DFT results

Calculations on Fe$_4$Pd$_4$Pt$_5$ (I4/m) with GGA-PBEsol yield a density of states within about 0.4 eV of the Fermi energy of 0.897 states/eV per atom, a near-E$_F$ spin polarization of -33.57 % and a largest on-site spin moment of 3.064 μ_B.
Calculations on Ta2Ir5RuGe4 (I4/mmm) with r²SCAN yield a density of states within about 0.4 eV of the Fermi energy of 0.400 states/eV per atom.
With GGA-PBEsol, we obtain for DyCuPb (P4/nmm) a density of states within about 0.4 eV of the Fermi energy of 2.342 states/eV per atom, a near-E$_F$ spin polarization of -74.47 %, a largest on-site spin moment of 4.691 μ_B and a relative energy E$_{rel}$ (reference: F-43m ordering) of 387.6 meV/atom.
With WC, we obtain for TiAlO3 (Pnma) a density of states within about 0.4 eV of the Fermi energy of 0.437 states/eV per atom, a near-E$_F$ spin polarization of 96.51 % and a largest on-site spin moment of 0.816 μ_B.
With r²SCAN, we obtain for Ir$_2$CoPdSi$_2$ (P3m1) ((0001) plane strained biaxially by -2%) a density of states within about 0.4 eV of the Fermi energy of 0.500 states/eV per atom, a near-E$_F$ spin polarization of -28.50 %, a largest on-site spin moment of 1.689 μ_B, an E(ε) − E(0) of 12.11 meV/atom and an average in-plane stress (tensile positive) of -7.092 GPa.
With MVS, we obtain for VPt4Se10 (C2/m) a density of states within about 0.4 eV of the Fermi energy of 0.278 states/eV per atom, a near-E$_F$ spin polarization of 61.03 % and a largest on-site spin moment of 1.522 μ_B.
Calculations on Ba2Nb5O9 (P4/mmm) (+1.5% biaxial strain in the (100) plane) with GGA-PBEsol yield a density of states within about 0.4 eV of the Fermi energy of 0.217 states/eV per atom, an E(ε) − E(0) of 7.543 meV/atom and an average in-plane stress (tensile positive) of 5.990 GPa.
Calculations on TaSn$_4$S$_{10}$ (P-3m1) with LDA yield a density of states within about 0.4 eV of the Fermi energy of 0.166 states/eV per atom.